DFT results

With PBEsol, we obtain for TaNbN (P4/nmm) a DOS within ~0.2 eV of EF of 0.541 states/eV per atom, a Hill shear modulus of 122.7 GPa, a Young's modulus (Voigt–Reuss–Hill average) of 320.6 GPa, a C11 of 465.6 GPa, a C12 of 183.7 GPa and a C13 of 188.1 GPa.
Calculations on MoReS₄ (P6̄m2) with LDA yield a DOS within ~0.2 eV of EF of 0.611 states/eV per atom and a max. atomic spin moment ms of 0.000 Bohr magnetons.